DFT results

compound  space group  method  result
Al1 In1 O6 Ru1  #163  r²SCAN  mean In Bader volume 11.6 Å³; mean Al Bader volume 3.1 Å³; mean Ru Bader volume 9.3 Å³; mean O Bader volume 12.2 Å³
Ba3 Fe2 Hf1 O8  #164  r2SCAN+U  mean Ba Bader volume 23.8 Å³; mean Fe Bader volume 9.6 Å³; mean Hf Bader volume 9.8 Å³; mean O Bader volume 15.3 Å³
Ca2Pt3CuAl4  P-4m2  r²SCAN  mean Ca Bader volume 13.6 Å³; mean Pt Bader volume 35.3 Å³; mean Cu Bader volume 19.9 Å³; mean Al Bader volume 8.0 Å³
Cu1 Ga3 Nb2  #194  r²SCAN  mean Nb Bader volume 16.2 Å³; mean Cu Bader volume 13.3 Å³; mean Ga Bader volume 14.3 Å³
Ti2Fe3Si  P63/mmc  r²SCAN  mean Ti Bader volume 10.4 Å³; mean Fe Bader volume 13.7 Å³; mean Si Bader volume 15.7 Å³
Bi1 Ga1 Mg6  #38  r²SCAN  mean Mg Bader volume 11.2 Å³; mean Ga Bader volume 42.9 Å³; mean Bi Bader volume 49.7 Å³
Hf3Ir2AuAl3  P-62m  r²SCAN  mean Hf Bader volume 13.5 Å³; mean Ir Bader volume 29.7 Å³; mean Au Bader volume 30.6 Å³; mean Al Bader volume 8.6 Å³
BaGa4Se7  Pc  r2SCAN+rVV10  mean Ba Bader volume 30.4 Å³; mean Ga Bader volume 14.2 Å³; mean Se Bader volume 32.4 Å³